Simulation summary

We ran rev-vdW-DF2 on the reaction 1/3 Ru(s) + Zn(C2H5)2(g) → 1/3 RuZn3(s) + 3/2 C(s) + 5/2 CH4(g) (remark: this method missed its lab check, putting depositions too far uphill) and found that its reaction energy from total electronic energies is -2.44 eV, its reaction free energy at 200 °C with each gas at 1 bar is -3.19 eV, its reaction free energy at 300 °C with each gas at 1 bar is -3.33 eV and its reaction free energy at 400 °C with each gas at 1 bar is -3.46 eV.
We ran DD-r2SCAN on a substitutional technetium impurity at the hafnium site in monoclinic hafnium oxide (P2_1/c) (net spin moment: 2 μB for charge -1, 1 μB for charge -2) and found that its mass-weighted structural difference ΔQ = (Σ m_i ΔR_i²)^½ between charge states -1 and -2 is 1.65 amu^½ Å and its maximum ionic displacement between the -1 and -2 charge states is 0.12 Å.
When a Ga atom (bonded to 4 O; to 5 O without the defect; 3.11 Å from the defect) at an O vacancy holding one H (charge -1; as H on metal; the missing O was bonded to 3 Ga; nearest metals Ga at 1.8 Å, Ga at 2.4 Å, Ga at 2.5 Å, Ga at 2.6 Å and Zn at 3.0 Å) in amorphous Ga-Zn oxide (Ga:Zn = 2:1) is calculated with LAK on r2SCAN geometries (remark: such values missed their lab check; a learned potential made the glass; metals trap two of the electrons, and in HSE06 such forms are almost never as stable as charge +1), the quadrupole interaction constant C_Q of the ⁷¹Ga nucleus is 15.1 MHz.
When [010](101) slip in orthorhombic IrSi (Pnma, #62) (slip between adjacent atomic layers 1.69 Å apart, cell setting with b < a < c) is calculated with PBEsol on r2SCAN geometries (remark: not checked against measurements), the unstable stacking fault energy γ_usf with relaxation only normal to the slip plane is 1466 mJ/m².
We ran PBE0-D3(BJ)//ωB97X-D3(BJ) on the gas-phase dissociative ionization e⁻ + GaMe2(OtBu) → GaMe(OtBu)⁺ + CH3 + 2 e⁻ (remark: not checked against measurements) and found that its thermodynamic energy threshold E_thr at 0 K is 9.31 eV.
We ran HSE06 on N_O with added H near the a-Al2O3/a-InGaZnO4 interface (at a depth of 2.7 Å in amorphous InGaZnO4 from interface 2) (remark: one site in one model; includes a wider rearrangement of the stack; not checked against measurements) and found that its detachment energy of hydrogen as a free atom, with the charge state staying at +1 is 2.86 eV and its E_b(H) at E_F = E_C of a-InGaZnO4 (vs. free H atom, E_b > 0 means bound) is 3.29 eV.
We ran HSE06 on r2SCAN geometries on a Zn atom (with a share of the trapped electrons; neighbours O at 1.98, 2.02 and 2.10 Å; nearest metal Ga at 2.47 Å; 1.61 Å from the defect) at an O vacancy holding one H (charge -1; as H on metal; the missing O was bonded to 1 Ga and 3 Zn; nearest metals Ga at 1.6 Å, Zn at 1.6 Å, Ga at 2.0 Å, Ga at 3.2 Å and Ga at 3.3 Å) in amorphous In-Ga-Zn oxide (In:Ga:Zn = 1:3:2) (remark: such values missed their lab check; a learned potential made the glass; it may ionize in a larger cell; metals trap two of the electrons, and in HSE06 such forms are almost never as stable as charge +1) and found that its ⁶⁷Zn quadrupole coupling constant (C_Q) is 26.2 MHz and its electric field gradient asymmetry parameter is 0.22.
When SiH3CH3(a) → CH3(a) + SiH3(a) on the Si-terminated (111) surface of TiSi2 with the C54 structure is calculated with harmonic transition-state theory on RPBE//rev-vdW-DF2, the log10 k_b (s⁻¹ per site, unit coverages) at 300 °C is 6.4 and the log10 of the reactive sticking coefficient at 300 °C is -13.3.
When cubic GaAs (F-43m, #216) (relaxed [100] tensile loading at a fixed hydrostatic pressure of −2 GPa, stress and strain measured from equilibrium at that pressure) is calculated with HSE06 on r2SCAN geometries (remark: on a coarse k-mesh that may miss the band edges), the band gap at the r2SCAN maximum stress is 0.00 eV.
When Al on Sn's site in rutile SnO2 (P42/mnm) (charge +1, spin 1, about C1 symmetry, nucleus: O with 1 Al at 2.09 Å and 2 Sn at 2.21 to 2.23 Å, with the most spin, mean of 2 alike) is calculated with HSE06, the ¹⁷O isotropic hyperfine coupling constant is -27.0 MHz, the ¹⁷O anisotropic HFCC A_aniso (A∥ = A_iso + 2A_aniso) is -65.2 MHz, the ¹⁷O NQCC is -13.3 MHz, the asymmetry parameter η is 0.09, the atomic spin population (Voronoi partitioning) is 0.904 electrons and the s-orbital spin population in the atom's PAW sphere is 0.013 electrons.
We ran PBE0-D3(BJ) on r2SCAN+rVV10 geometries on the reaction B-C + HF → B-F + H-C of one molecule with one B-C bond in Si28B24N54C8H10 model of amorphous SiBCN with 8 at.% hydrogen (for one typical 1.78 Å bond joining the target B (neighbors: 3 N, 1 C) to the leaving C (neighbors: 3 B, 1 Si, angles to this bond 81°, 94° and 122°)) (remark: the same calculation in r2SCAN+rVV10 missed its lab check on reaction energies; the glass is a bond-switching model; this glass's gap and easiest reactions may be those of defects; the molecule splits at another bond first) and found that its reaction energy relative to the gas-phase molecule and the pristine glass (negative = exothermic) is -0.13 eV.
We ran transition-state theory on ωB97M-V//r2SCAN+rVV10 on the reaction GeH4(g) + H* → GeH3* + H2(g) (exchange with a surface group; the molecule's Ge atom gives one of its own H atoms to the leaving group, and takes the surface's) at a surface Ge atom next to Ge on Si(001)-(2×1)-H surface (slab model with a 2.36 nm² lateral cell) (remark: not checked against measurements; a lower path may exist) and found that its base-10 logarithm of the per-site rate (s⁻¹, per free site) of barrier crossing from the gas at 1 Torr and 400 °C is -10.1, its base-10 logarithm of the per-site rate (s⁻¹, per free site) of barrier crossing from the gas at 1 Torr and 600 °C is -6.5, its base-10 logarithm of the per-site rate (s⁻¹, per free site) of barrier crossing from the gas at 1 Torr and 800 °C is -4.2, its base-10 logarithm of the per-site rate (s⁻¹, per free site) of barrier crossing from the gas at 1 Torr and 1000 °C is -2.7, its common logarithm of the rate constant in s⁻¹ for the adsorbed reactant to cross the barrier at 400 °C is -2.7 and its common logarithm of the rate constant in s⁻¹ for the adsorbed reactant to cross the barrier at 600 °C is 1.0.